Simulation summary

HgCdSSe (Pmm2); PBEsol (remark: without LO-TO splitting); highest Γ-point phonon frequency 251 cm^-1